Simulation summary

Within r2SCAN meta-GGA, ZrNiAl<sub>4</sub> (Cmcm, orthorhombic) is found to have a lightness (L*) of 81, an a* (CIELAB colour) of -3, a colour coordinate b* of 1 and a chroma in the CIE L*a*b* colour space of 3.
KNaCuCl<sub>3</sub> (Cmcm, orthorhombic) was studied in r2SCAN meta-GGA, where its formation energy equals -1.63 eV atom⁻¹.
Tl3Sc2CrS6 (C2/m) was studied in HSE06 hybrid DFT, where its calculated VBM–CBM gap equals 1.04 eV.
Within r2SCAN meta-GGA, ordered W<sub>2.5</sub>Mo<sub>0.5</sub>Cr<sub>2</sub> (P4/mmm, tetragonal) is found to have an optical dielectric constant (real part, 633 nm) of 5.1 and an imaginary permittivity ε″ at 633 nm of 28.